Calculated properties

formula; symmetry; functional; mean free path of electrons at 300 K [nm]; phonon-limited resistivity at 300 K [μΩ cm]
MgZr3; Pm-3n, no. 223; phonons alone in r2SCAN, at 300 K; 2.7; 80.22